Calculated properties

crystal & space group & system & method & remark & diffusion barrier at -1.5% volume change under isotropic (hydrostatic) strain [eV] & diffusion barrier at +1.5% volume change under isotropic (hydrostatic) strain [eV] & migration energy at -2% biaxial strain in the (001) plane [eV] & migration energy at +2% biaxial strain in the (001) plane [eV] & activation energy for migration in the most favorable orientation, uniaxially stressed along [100] to -1% strain [eV] & activation energy for migration in the most favorable orientation, uniaxially stressed along [100] to +1% strain [eV] \\
\hline
wurtzite ZnO & P63mc & Pd migration by the interstitial mechanism, path: the lowest for long-range travel within one plane, charge +1 & r2SCAN meta-GGA & a rival form or path lies close; the supercell may bias an open shell's anisotropy; not checked against measurements & 0.538 & 0.520 & 0.660 & 0.471 & 0.504 & 0.495 \\